tetragonal V₄AlSn (I422, no. 97), same cell size and shape as Ta₄AlSn by GGA-PBEsol → DOS near E_F (about ±0.2 eV) 1.052 states/eV per atom, Voigt–Reuss–Hill shear modulus 33.66 GPa, Hill-averaged Young's modulus 84.58 GPa, elastic stiffness coefficient c11 94.11 GPa, elastic stiffness coefficient c12 25.30 GPa, elastic stiffness coefficient c13 30.41 GPa
rhombohedral RbYO₂ (R3̄m, no. 166) by GGA-PBEsol → atomic volume 17 Å³ per atom